{"compound": "CdMnSe₂", "space_group": "R3m, #160", "method": "PET-OMat-S (machine-learned potential)", "remark": "not the ground state", "formation energy [eV/atom]": -0.51}
{"compound": "Pb₂HfZrS₆", "space_group": "Pmm2, #25", "method": "DFT-PBE", "formation energy [eV/atom]": -1.02}
{"compound": "Hf₃Nb₃C₄", "space_group": "P3m1, #156", "method": "DFT-PBE", "remark": "doubtful: it includes the strain energy of another functional's geometry", "formation energy [eV/atom]": -0.59}
{"compound": "SrVOF₄", "space_group": "Fdd2, #43", "method": "PBE+U", "formation energy [eV/atom]": -3.44}
{"compound": "BaCaTi₂O₆", "space_group": "Pm, #6", "method": "DFT-PBE", "remark": "doubtful: it includes the strain energy of another functional's geometry", "formation energy [eV/atom]": -3.03}
{"compound": "TlInPAs", "space_group": "Pmm2, #25", "method": "PET-OMat-S (machine-learned potential)", "formation energy [eV/atom]": -0.03}
{"compound": "Cs₂TaNbO₆", "space_group": "P4/mmm, #123", "method": "DFT-r2SCAN", "formation energy [eV/atom]": -2.55}
{"compound": "TaW", "space_group": "Pm3̄m, #221", "method": "PET-OMat-S (machine-learned potential)", "formation energy [eV/atom]": -0.09}